First-principles data

r2SCAN+rVV10 gives hexafluoroacetylacetone (enol) adsorbed on amorphous SiO2 with 4.1 Si-CH3 per nm² (coverage 0.69 per nm², intact) (remark: one small patch, and a learned potential made the glass; at best metastable, as a reacted form is lower in r2SCAN+rVV10) a shortest nonbonded distance from adsorbate O to surface Si of 3.23 Å and a largest change in C-F bond length on adsorption of -0.015 Å.

r2SCAN+rVV10 predicts that W(CO)₆ adsorbed on Si(100)-(2×1) with one NH₂ and one H per dimer, all NH₂ on the same side of the row (coverage 0.85 per nm², intact) has a shortest nonbonded distance from adsorbate O to surface Si of 3.11 Å and a largest change in W-C bond length on adsorption of -0.010 Å.